Computed values

crystal  symmetry  case  method  magnetic moment [μB per atom]
Fe2IrAl3  P4/mmm, tetragonal  -  PBEsol+SOC  0.19
K2FeRuO6  R3m, rhombohedral  -1% [0001] uniaxial strain  DFT (PBEsol)  0.13